r2SCAN+rVV10 gives CaPdBi₃ [Amm2, No. 38] a ρλ along the worst axis of 42.7 ×10⁻¹⁶ Ω m².

r2SCAN+rVV10 gives CsRb₄KSb₂ [P6̄m2, No. 187] an electron occupation of the 5s subshell per antimony atom of 1.8, a Sb 5s-band center vs. VBM (occupied states) of -7.41 eV, an electron occupation of the 5p subshell per antimony atom of 4.7 and a Sb 5p-band center vs. VBM (occupied states) of -0.58 eV.

r2SCAN+rVV10 gives C₂H₅CuO₄P [P2₁/c, No. 14] a K0 of 23 GPa.

r2SCAN+U gives Pb2MgFeO6 [R3] a heat of formation of -1.59 eV atom⁻¹.